Simulation summary

Na2HoMoO4(PO4) [Ibca, no. 73]; HSE (remark: 4f levels left out); calculated least direct gap 5.75 eV
Y6IrO12 [R-3, no. 148]; r²SCAN; electron density of states mass 14 m_e; effective density of conduction states at 300 K 1.3e+21 per cm³; distance to the next conduction band of its spin 0.01 eV; hole mass 5.1 m_e; hole density of states mass 4.7 m_e; effective density of valence states at 300 K 2.6e+20 per cm³
La2Ni4GaAs3 [P-4m2, no. 115]; r²SCAN; electrons per atom (filled shells, La 5d) 2.3; band centre from the Fermi level (filled shells, La 5d) -2.96 eV; electrons per atom (filled shells, La 4f) 0.2; band centre from the Fermi level (filled shells, La 4f) -1.94 eV; electrons per atom (filled shells, Ni 3d) 8.9; band centre from the Fermi level (filled shells, Ni 3d) -1.95 eV
MnPt12Cu3 [P4/mmm, no. 123]; r²SCAN; magnetic moment 0.3 μB/atom